Q: What does RPBE+SOC give for AlPtMo3Nb3 (R3) (+2% strain along the [0001] axis, no transverse cell relaxation)?
A: The electronic DOS in a window of about ±0.2 eV centered on the Fermi energy is 1.244 states/eV per atom.